Simulation summary

gaseous Ta(vinyl)Cl4, name: tetrachloro(vinyl)tantalum | binary-encounter-Bethe (BEB) theory on G0W0 levels//ωB97X-D3(BJ) (remark: not checked against measurements) | total ionisation cross section σ_ion for 100 eV electrons 22.3 Å² | total ionisation cross section σ_ion for 200 eV electrons 17.3 Å² | total ionisation cross section σ_ion for 500 eV electrons 9.93 Å² | total ionisation cross section σ_ion for 1000 eV electrons 5.97 Å²
O-site N with added H close to the a-SiO2/a-InGaZnO4 interface, 6.5 Å into the a-InGaZnO4 from interface 1 | hybrid DFT (HSE06) (remark: one site in one model; the passivant doesn't stay bonded at the defect; this method missed its lab check) | Fermi contact coupling of 14N at the atom carrying the most spin, charge state +5 57.5 MHz
fluorinated monoclinic HfO2(-111) at a coverage of 18.3 F nm⁻², one impact of a neutral 25 eV Ar atom, incident at 30° from the normal, on a line that passes 1.72 Å from F 1.0 Å above the top and 1.09 Å from Hf 0.5 Å below the top, slab at 0 K | PBEsol on r²SCAN geometries (remark: not checked against measurements; one trajectory, not a mean) | total-energy difference, final state (relaxed slab, departed species at rest) minus initial state (undisturbed slab, free projectile) 0.95 eV
amorphous In-Ga-Zn oxide (In:Ga:Zn = 3:2:1), Ga atom (with a share of the trapped electrons; neighbours O at 1.88, 1.90 and 1.91 Å; nearest metal In at 2.68 Å; 1.76 Å from the defect) at an O vacancy (charge 0; the missing O was bonded to 1 In, 2 Ga and 1 Zn; nearest metals Ga at 1.8 Å, In at 1.8 Å, Zn at 2.5 Å, Ga at 2.5 Å and Ga at 3.5 Å) | LAK ΔSCF on r²SCAN geometries (remark: not checked against measurements; a learned potential made the glass) | Ga 2p core-level shift (CLS) from the mean Ga binding energy in the pristine film -0.20 eV
SiH4* → SiH3* + H* on the Si-terminated TaSi2(10-12) surface with 7.9 CH3O/nm² preadsorbed, cell cross-section 1.53 nm^2 | optB88-vdW//rev-vdW-DF2 (remark: the same calculation in rev-vdW-DF2 missed its lab check on clean surfaces' barriers; the layer has a lower arrangement that the search missed; the surface itself rearranges; counts from the reactant's rearranged layer; the top may be too high, as its layer is in a higher form than the reactant's; the search may have missed a lower arrangement of the layer; may include a further rebuilding of the surface; any barrier to entering the layer is left out) | transition-state level on the energy profile, with the gas-phase reactant as zero 0.24 eV
zinc-blende GaAs [F-43m], Ga on As's site next to N on As's site, in its lowest form at each charge | DD-r²SCAN (remark: the spin is unsure) | charge-state transition level (1-/0) referenced to the VBM 0.49 eV | pressure coefficient of the (0/-1) transition level relative to the valence band maximum -4 meV/GPa | pressure coefficient of the energy separation from the (0/-1) level up to the CBM 117 meV/GPa
surface reaction HCOOH(ad) → HCOO(ad) + H(ad) on ethylbenzene-modified Ru(10-15) (1.8 molecules nm⁻²), 1.69 nm² cell, PhEt: ethylbenzene | RPBE//rev-vdW-DF2 (remark: an adsorbed state may be short-lived) | forward activation barrier from the adsorbed reactant 0.53 eV
H-terminated Si(100)-(2×1) (one H per dimer atom), band of the antisymmetric Hf-N stretch of N bonded to two C and Hf (mixed with the rock of CH3 bonded to C; skeletal bend at N bonded to two C and Hf; one mode per cell) at the reacting site after the step Si-H* + Hf(NEt2)4 → Si-Hf(NEt2)3* + HNEt2, supercell cross-section 1.2 nm² | DFT (PBEsol) (remark: not checked against measurements; the product may have lower forms) | IR band intensity per simulation cell (electric field along the surface normal) 0.8 km/mol
gaseous AlMe3(PMe3), name: trimethyl(trimethylphosphine)aluminium | binary-encounter-Bethe (BEB) theory on G0W0 levels//ωB97X-D3(BJ) (remark: not checked against measurements) | electron collisional ionisation rate coefficient in a Maxwellian plasma with kT_e = 2 eV 8.7e-16 m³/s | electron collisional ionisation rate coefficient in a Maxwellian plasma with kT_e = 3 eV 6.6e-15 m³/s | electron collisional ionisation rate coefficient in a Maxwellian plasma with kT_e = 5 eV 4.1e-14 m³/s | electron collisional ionisation rate coefficient in a Maxwellian plasma with kT_e = 10 eV 2e-13 m³/s
a free-standing (110) film of 6 cation layers cut from rutile (P42/mnm) TiO2, 2×1 cell, bare, doped with 1 Ba for Ti and 1 O vacancy per 38 Å² cell, dopants in the outermost cation layer | LDA on r²SCAN+rVV10 geometries (remark: not checked against measurements) | solution energy (taking up rock-salt BaO and giving off rutile TiO2) -0.856 eV per Ba | change in vacuum-level discontinuity on dopant incorporation (surface near the dopants minus remote surface) -1.16 eV
alpha-Al2O3 [R-3c], Ge on Al's site, net spin 1 μB at charge 0 and 0 μB at charge -1 | r²SCAN + one-dimensional multiphonon theory with HSE06 coupling (remark: one charge is never the lowest (negative U); such values missed their lab check badly, and real capture can be far faster) | electron-capture cross section of the 0 charge state at room temperature, direct multiphonon process 2.2e-15 cm²
reaction Ni(CH2CHCH2)Cp(g) → Ni(s) + 11/2 C(s) + 5/2 CH4(g) | RPBE//rev-vdW-DF2 (remark: this method missed its lab check, putting depositions too far uphill) | reaction energy from total electronic energies -3.59 eV | thermodynamic driving force as ΔG of reaction at 200 °C, each gas at 1 bar -4.31 eV | thermodynamic driving force as ΔG of reaction at 300 °C, each gas at 1 bar -4.45 eV | thermodynamic driving force as ΔG of reaction at 400 °C, each gas at 1 bar -4.57 eV
amorphous In-Zn oxide (In:Zn = 2:1), hydroxyl's O at two interstitial H from a split H2 (charge 0) | LAK ΔSCF on r²SCAN geometries (remark: a learned potential made the glass) | mean shift in O 1s core-electron binding energy (ΔCEBE) across 4 sites, measured from the oxygen average in the defect-free film 1.76 eV | O 1s binding energy minus its mean over O atoms in the defect-free film, lowest of 4 sites 1.32 eV | O 1s chemical shift with respect to the average O 1s binding energy in the defect-free film, highest of 4 sites 2.09 eV | site-to-site variation (1σ) in the O 1s core-level shift across 4 sites 0.32 eV
clean GaN(10-10) slab, Al atom (bonded to O and 2 C, and to N of the surface) of intact adsorbed AlMe2(OiPr), surface coverage 1.01 nm⁻² | r²SCAN ΔSCF on r²SCAN+rVV10 geometries (remark: not checked against measurements; at best metastable, as a reacted form is lower) | ΔBE(Al 2p3/2) vs. Al bonded to O and 2 C in AlMe2(OiPr) gas -1.92 eV | initial-state part of the Al 2p3/2 shift (relative to Al bonded to O and 2 C in gaseous AlMe2(OiPr)) -0.38 eV | ΔEFS, final-state contribution to the Al 2p3/2 BE shift relative to Al bonded to O and 2 C in gaseous DMAI -1.54 eV
near-interface Ga vacancy, Al2O3 on As-terminated (001) In0.5Ga0.5As, 8.4 Å into the In0.5Ga0.5As from interface 2, lower As-terminated (001) In0.5Ga0.5As surface against Al2O3, 4 As nearest neighbours | HISS (remark: one site in one model; a metastable level in HSE06; the defect moves or rebonds away from this site; the same calculation in HSE06 missed its lab check) | (0/-1) charge transition level above the VBM of In0.5Ga0.5As 0.69 eV
orthorhombic antipolar HfO2 (space group No. 61, Pbca) containing yttrium on 3.12% and phosphorus on 3.12% of its cation sites, stress-free, Hf30YPO64 SQS supercell, one configuration | r²SCAN+rVV10 | volume per cation 33.22 Å^3